First-principles data

ordered MgS0.8Se0.2 (R3m); SevenNet-l3i5 (machine-learned potential); E_f: -1.4 eV per atom
PdGe2 (Pnnm); PBEsol; electronic density of states near the Fermi level (within about 0.2 eV): 0.342 states/eV per atom; Drude plasma energy ħω_p averaged over directions: 5.217 eV; ⟨ρλ⟩ (orientational average): 13.69 10⁻¹⁶ Ω m²
Zr3WIn2C2 (P3m1); HSE06; electronic density of states near the Fermi level (within about 0.2 eV): 0.259 states/eV per atom
Mg6IrAg2 (P-3m1); PBEsol; E_f: -0.1 eV per atom